DFT results

Crystal, Space group, System, Functional, Remark, Result
Cl6InLa, "C2/c, monoclinic", on the lattice of YInCl6, rev-vdW-DF2, doubtful, hole mass (harmonic mean over directions) 2.420 m_e
AsBGaN, "Pmm2, orthorhombic", -, HSE06 hybrid DFT, -, density of states within about 0.2 eV of the Fermi level 0.259 states/eV per atom; mean Fermi velocity 7.282 10⁵ m/s
S2Se2SnZr, "Cm, monoclinic", -3% biaxial strain in the (010) plane, DFT (PBEsol), -, volume 23.6 Å³/atom
GeMgO6Sc2, "P-6m2, hexagonal", -, DFT (PBEsol), -, hole mass (harmonic mean over directions) 1.230 m_e
n = 2 Ruddlesden–Popper Ba3Hf2S7, -, -, LAK, -, hole mass (harmonic mean over directions) 0.849 m_e
Pt3Te2, "R32, rhombohedral", -, mBEEF, -, volume 20.5 Å³/atom
CGeSn, "Ima2, orthorhombic", at 9 GPa, MS-PBEl, -, density of states within about 0.2 eV of the Fermi level 0.364 states/eV per atom
Y2ScBiS6, C2/m, -, AK13, -, hole mass (harmonic mean over directions) 1.401 m_e